{"formula": "magnesium sesquicarbide", "sg": "C2/m", "case": "+1.2% uniaxial strain along [001]", "xc": "PBEsol", "remark": "without LO-TO splitting", "top zone-centre optical mode [cm^-1]": 1719}
{"formula": "intermetallic Nb2Mo4IrPt", "sg": "Pmmm", "xc": "PET-OMat-S (machine-learned potential)", "remark": "without LO-TO splitting", "top zone-centre optical mode [cm^-1]": 333}